ωB97M-V//ωB97X-D3(BJ) gives the gas-phase protolysis SiHI2CH3 + HI → SiHI3 + CH4 an Eckart tunnelling factor κ at 100 °C for the highest TS of 1.1, an Eckart tunnelling factor κ at 200 °C for the highest TS of 1.1, an Eckart tunnelling factor κ at 300 °C for the highest TS of 1 and an Eckart tunnelling factor κ at 400 °C for the highest TS of 1. ωB97M-V//ωB97X-D3(BJ) predicts that the gas-phase abstraction Nb(CH3O)5 + NH2 → Nb(CH3O)4(HCHO) + NH3 has an Eckart tunnelling factor κ at 100 °C for the highest TS of 1, an Eckart tunnelling factor κ at 200 °C for the highest TS of 1, an Eckart tunnelling factor κ at 300 °C for the highest TS of 1 and an Eckart tunnelling factor κ at 400 °C for the highest TS of 1.